Simulation summary

RPBE//r2SCAN+rVV10 run on clean GaAs(001)-β2(2×4), neutral Se atom on As's site, 2.55 nm² cell (remark: r2SCAN+rVV10 missed its lab check; includes a rearrangement of the surface; the reference has a trapped carrier, so it depends on that one's depth) finished: segregation energy from the seventh atomic layer to the third atomic layer (a fourfold site) (negative if favourable) = -0.30 eV, segregation energy from the seventh atomic layer to the third atomic layer (a threefold site next to one anion) (negative if favourable) = -0.65 eV